Simulation summary

We ran HSE06 on r²SCAN geometries on an O atom (bonded to 1 In, 1 Ga and 2 Zn; 3.04 Å from the defect) at an O vacancy holding two H (charge 0; as two H on metals; the missing O was bonded to 2 In and 1 Zn; nearest metals In at 2.0 Å, In at 2.1 Å, Zn at 2.2 Å, Ga at 2.9 Å and Zn at 3.3 Å) in a-InGaZnO$_4$ (cooling rate 3 K/ps) (remark: such values missed their lab check; a learned potential made the glass) and found that its oxygen-17 quadrupolar coupling C_Q is 3.05 MHz.